Computed values

| Formula | Space group | Method | Remark | Energy of mixing from RaMg2S3 and RaMg2Se3 in the Immm structure [meV/atom] |
|---|---|---|---|---|
| Ra₂Mg₄Se₃S₃ | C2 | revM06 | doubtful: it includes the strain energy of another functional's geometry | 0.993 |